Calculated properties

amorphous SiO<sub>2</sub> surface carrying 4.1 × 10¹⁴ OH/cm², band of the Si-O stretch of O bonded to Ru and Si (the higher in wavenumber of 2 such; one mode per cell) at the reacting site after the step O-H* + O-Ru(C5H5)* → (O)2Ru* + CpH (earlier: RuCp2 binds at O-H and loses Cp as CpH), supercell cross-section 1.5 nm²
functional: rev-vdW-DF2
remark: such values missed their lab check in r2SCAN+rVV10; one small patch, and a learned potential made the glass; the product may have lower forms
harmonic normal-mode frequency: 999 cm⁻¹

a-InGaZnO (In:Ga:Zn = 1:4:1), H atom (neighbours Ga at 1.60 Å (which has 4 O); nearest O at 2.68 and 2.69 Å) at an O vacancy holding one H (charge +1; as H on metal; the missing O was bonded to 2 Ga; nearest metals Ga at 1.8 Å, Ga at 2.4 Å, Zn at 2.7 Å, Ga at 2.9 Å and Zn at 3.0 Å)
functional: HSE06 on r2SCAN geometries
remark: such values missed their lab check, which had only other elements; a learned potential made the glass
²H quadrupolar coupling constant (C_Q): 0.067 MHz
EFG asymmetry parameter η: 0.08

the reaction Ni(C2H5)Cl* → Ni(C2H4)Cl* + H* on Al-terminated NiAl(100)
functional: harmonic transition-state theory on rev-vdW-DF2
remark: this method missed its lab check on barriers; the barrier may be too low, as DFT didn't follow the whole path
log10 of the forward rate coefficient in s⁻¹ at 200 °C: 10.2
log10 of the forward rate coefficient in s⁻¹ at 300 °C: 10.6
log10 of the forward rate coefficient in s⁻¹ at 400 °C: 11.0
log10 of the reverse rate constant in s⁻¹ at 300 °C, per site at unit coverages: 6.9

C (space group Fd-3m), platinum substitutional, charge +1, spin 1/2, about C3v symmetry, nucleus: C with 4 C at 1.52 to 1.55 Å, 5.45 Å from the atom with the most spin, mean of 3 alike
functional: PBEsol on HSE06 geometries
A<sub>iso</sub>(¹³C): 11.2 MHz
dipolar ¹³C hyperfine coupling constant T (A∥ = a<sub>iso</sub> + 2T): 1.36 MHz
Voronoi atomic spin population ρ: 0.010 electrons

alpha-GaN, gallium-site palladium, charge +1, spin 1, about C3v symmetry, nucleus: Ga with 4 N at 1.94 to 1.99 Å, 5.14 Å from the atom with the most spin
functional: PBEsol on HSE06 geometries
remark: the isotropic part lacks core polarization
A<sub>iso</sub>(⁶⁹Ga): -2.79 MHz
b(⁶⁹Ga) (axial hf term, A∥ = a + 2b): 0.03 MHz

rutile SnO<sub>2</sub>, defect pair of tin-site niobium and tin-site zinc, lowest formation energy configuration for each q
functional: HSEsol
remark: the supercell may bias an open shell's anisotropy; not checked against measurements
slope of the defect formation energy versus biaxial strain in the (001) plane (tensile positive) for charge state 0: -35 meV/%
slope of defect formation energy vs. axial tensile strain, uniaxial stress in the [100] direction, q = 0: -7 meV/%

a 2-atom Nb cluster on bare tetragonal W2N(001), of the β-Mo2N type, lowest form found, unreacted with the surface
functional: r2SCAN+rVV10
remark: this method missed its lab check; rests on an intact structure that is metastable against reacting with the surface; the slab's magnetism may be an artefact; the surface is metastable, as it has a lower form
cluster binding energy per atom vs. separated adatoms on the surface (positive = bound): 0.19 eV
energy required to detach a single atom from the cluster onto the bare surface as an isolated adatom: 0.39 eV
formation energy per metal atom (reference: bulk metal): 0.94 eV
per-atom atomization energy of the supported cluster, to free atoms and the bare surface: 5.82 eV

clean (110) surface of GaP, reaction AsH2C(CH3)3(g) → AsHC(CH3)3* + H* (dissociative adsorption; AsHC(CH3)3 goes to the Ga atom and H to the P atom) at two bonded surface atoms (bare Ga and bare P), slab area 1.25 nm² per cell
functional: r2SCAN+rVV10
remark: not checked against measurements
adsorption energy prior to reaction (negative values indicate binding): -1.08 eV
E(product) − E(separated reactants): -1.13 eV

c-BN, boron-site magnesium, charge +1, spin 1, about C3v symmetry, nucleus: N with 4 B at 1.55 to 1.57 Å, 2.37 Å from the atom with the most spin, mean of 3 alike
functional: HSE06
remark: probably depends on the cell's size
¹⁴N isotropic hyperfine coupling constant: 1.51 MHz
dipolar hyperfine coupling T of ¹⁴N (A∥ = A<sub>iso</sub> + 2T): 1.50 MHz
C<sub>Q</sub>(¹⁴N): 0.40 MHz
EFG asymmetry parameter η: 0.54
Voronoi atomic spin population ρ: 0.047 electrons
N<sub>s</sub>↑ − N<sub>s</sub>↓ in the atom's PAW sphere: 0.002 electrons

ZrSi<sub>2</sub> (space group Cmcm), C49-type, c < a < b, uniaxial tensile stress along [001], other stress components zero
functional: r2SCAN
remark: past the first instability in r2SCAN
[100] lateral strain at a longitudinal tensile strain of 25%: -5.0 %
[100] lateral strain at a longitudinal tensile strain of 27.5%: -6.3 %

bare m-ZrO<sub>2</sub>(-111) surface, surface Zr atom (bonded to 6 O, and to N of the adsorbate; 1.0 Å below the adsorbate-free surface's top heavy atom; one of 3 alike) beside intact adsorbed ZrCp(NMe2)3, areal coverage of 0.75 per square nanometer
functional: r2SCAN+rVV10
smallest bond length d(Zr–O): 2.09 Å
d<sub>max</sub>(Zr–O): 2.28 Å
interatomic distance of the Zr-N bond (substrate to adsorbate): 2.43 Å

C2/m β-Ga<sub>2</sub>O<sub>3</sub> with 4.17% V-for-Ga substitution (1.6×10²¹ dopants per cm³), dopants: neutral and periodic, site neighbors: 6 O, lattice: undoped r2SCAN, site symmetry: m, SOC: off
functional: HSE06 on r2SCAN geometries
remark: not checked against measurements; other states lie between the host-like edges
calculated E<sub>g</sub>(doped) − E<sub>g</sub>(undoped), taken between host-like band edges: 0.124 eV
calculated HOMO–LUMO gap of the doped supercell over the sampled k-points: 2.586 eV

c-Si, defect pair of a gold substitutional and vanadium at an interstitial site, -1 charge state, S = 3/2, near-C3v symmetry
functional: DD-PBE0 on HSE06 geometries
remark: sensitive to the k-mesh
integrated spin density summed over all Au sites: -0.03 electrons
integrated spin density summed over all Si sites: 0.91 electrons
integrated spin density summed over all V sites: 2.13 electrons

(Sr, Ge)-codoped w-AlN with Sr on 25% and Ge on 25% of cation sites, relaxed lattice parameters and positions (zero stress), one Al<sub>24</sub>Sr<sub>12</sub>Ge<sub>12</sub>N<sub>48</sub> SQS, no configurational averaging
functional: HSE06 on r2SCAN+rVV10 geometries
remark: this method missed its lab check
calculated E<sub>g</sub> (counting any defect levels): 1.99 eV

interstitial Ti solute atom in hydrogenated amorphous silicon carbonitride SiCN:H (21% H), energetically preferred site of each cell, arithmetic mean over cells
functional: HSE06 on r2SCAN geometries
remark: not checked against measurements; the glass is a bond-switching model; the guest binds to a flaw of the glass in some cells
E(2+/+) - E<sub>VBM</sub>: 1.31 eV
E(+/0) - E<sub>VBM</sub>: 1.40 eV

amorphous In-Ga-Zn oxide (In:Ga:Zn = 1:1:2), O atom (of those within 4 Å) whose 1s level changes most at an O vacancy (charge +2)
functional: r2SCAN with a full core hole
remark: such values missed their lab check; a learned potential made the glass; some sites aren't minima in HSE06; most sites include a lasting rearrangement of the glass
⟨E<sub>onset</sub>⟩ of O K-edge XAS over the 3 sites bound to 2 In and 2 Zn (σ = 0.25 Mb, 1 eV smearing, energy scale set by the measured ZnO peak): 531.68 eV
⟨E<sub>onset</sub>⟩ of the O K edge (mean of 3 sites coordinated to 1 In + 1 Ga + 1 Zn, σ<sub>abs</sub> = 0.25 Mb, broadening 1 eV, aligned to exp. ZnO peak): 531.48 eV
⟨E<sub>onset</sub>⟩ of the O K edge (mean of 5 sites coordinated to 1 In + 1 Ga + 2 Zn, σ<sub>abs</sub> = 0.25 Mb, broadening 1 eV, aligned to exp. ZnO peak): 531.97 eV
spectral center of mass of the oxygen K-edge XAS within 528–548 eV, after 1 eV broadening and alignment to the measured ZnO peak, mean over 35 sites: 538.49 eV
O K-edge XANES centroid energy (min. of 35 sites, range 528–548 eV, broadening 1 eV, calibrated to the expt. ZnO peak): 538.04 eV
highest O K-edge XAS centroid among 35 sites (528–548 eV window, 1 eV broadening, aligned to the experimental peak of ZnO): 538.99 eV